We ran r2SCAN+U on VSiO₃ (C2/c) and found that its formation energy is -2.74 eV/atom.
We ran r2SCAN meta-GGA on CdAg₄Ge₂S₇ (Cc) and found that its formation energy is -0.38 eV/atom.
We ran r2SCAN meta-GGA on ordered Hf₀.₅Zr₀.₅O₂ (P2₁) and found that its formation energy is -3.75 eV/atom.
We ran r2SCAN meta-GGA on a random solid solution of Bi₀.₇₅Lu₀.₂₅VO₄ (I4₁/amd) and found that its formation energy is -2.39 eV/atom.
When a random alloy of CuIn0.233Rh0.767O2 (R-3m) is calculated with r2SCAN meta-GGA, the formation energy is -0.92 eV/atom.
When a random solid solution of Ca₄BiPO (I4/mmm) is calculated with r2SCAN+rVV10, the formation energy is -1.82 eV/atom.
When a random solid solution of CuGa₀.₆₂₅Al₀.₃₇₅Te₂ (I4̄2d) is calculated with r2SCAN+rVV10, the formation energy is -0.35 eV/atom.
We ran r2SCAN meta-GGA on monoclinic perovskite ScBiO₃ and found that its formation energy is -2.54 eV/atom.
We ran r2SCAN meta-GGA on PKU-5 (Al4B6O15) and found that its formation energy is -2.88 eV/atom.
When a random solid solution of CuB₀.₂₅In₀.₇₅S₂ (I4̄2d) is calculated with r2SCAN meta-GGA, the formation energy is -0.54 eV/atom.
We ran r2SCAN meta-GGA on InVO4 (Cmcm) and found that its formation energy is -2.28 eV/atom.
We ran r2SCAN meta-GGA on CoBO₃ (R3̄c) and found that its formation energy is -1.89 eV/atom.
We ran r2SCAN meta-GGA on a random alloy of Cu2Cd0.75Mg0.25SiSe4 (Pmn21) and found that its formation energy is -0.52 eV/atom.
When ordered Hg₀.₂₅Cd₀.₇₅Te (P4̄3m) is calculated with r2SCAN+rVV10, the formation energy is -0.42 eV/atom.
When a random solid solution of Cu₀.₂₅Ga₀.₇₅N (P6₃mc) is calculated with r2SCAN meta-GGA, the formation energy is -0.16 eV/atom.
When Fe₂BP₃O₁₂ (P6₃/m) is calculated with r2SCAN+U, the formation energy is -2.33 eV/atom.
When a random solid solution of MoO₀.₇₄₄S₁.₂₅₆ (R3m) is calculated with r2SCAN+rVV10, the formation energy is -1.34 eV/atom.
We ran r2SCAN meta-GGA on a random solid solution of GdSc₀.₆₂₅Ga₀.₃₇₅O₃ (Pnma) and found that its formation energy is -3.47 eV/atom.
We ran r2SCAN meta-GGA on gallium titanium fluoride (Ga₂TiF₈) (C2/m) and found that its formation energy is -3.03 eV/atom.
We ran r2SCAN meta-GGA on rhodium antimonide (RhSb) (Pnma) and found that its formation energy is -0.52 eV/atom.
We ran r2SCAN+rVV10 on Ba2Al (C2/m) and found that its formation energy is -0.14 eV/atom.
When a random alloy of CdGe0.375Si0.625As2 (I-42d) is calculated with r2SCAN+rVV10, the formation energy is -0.17 eV/atom.
When a random solid solution of Y₀.₃₇₅Sc₀.₆₂₅VO₄ (I4₁/amd) is calculated with r2SCAN meta-GGA, the formation energy is -3.19 eV/atom.
When a random solid solution of Sc₀.₇₅Ga₁.₂₅O₃ (C2/m) is calculated with r2SCAN meta-GGA, the formation energy is -2.67 eV/atom.
When a random alloy of Hg0.114Cd0.886Te (F-43m) is calculated with r2SCAN+rVV10, the formation energy is -0.47 eV/atom.
We ran r2SCAN+rVV10 on GeSb (P-3m1) and found that its formation energy is 0.10 eV/atom.
We ran r2SCAN meta-GGA on a random alloy of AgGaS0.75Se1.25 (I-42d) and found that its formation energy is -0.57 eV/atom.
We ran r2SCAN+U on a random solid solution of Mg₀.₅Ni₁.₅V₂O₇ (P2₁/c) and found that its formation energy is -2.16 eV/atom.
When NiCu₇ intermetallic (Fm3̄m) is calculated with r2SCAN meta-GGA, the formation energy is 0.01 eV/atom.
When CH₆CdI₃N₃ (P2₁/c) is calculated with r2SCAN+rVV10, the formation energy is -0.44 eV/atom.
When a random alloy of Ba0.5Ca0.5Al4 (I4/mmm) is calculated with r2SCAN meta-GGA, the formation energy is -0.24 eV/atom.
We ran r2SCAN meta-GGA on NiAs-type CoSe (P63/mmc) and found that its formation energy is -0.22 eV/atom. In experiments on CoSe (P63/mmc), the formation enthalpy is -14.6 kcal/mol (298 K).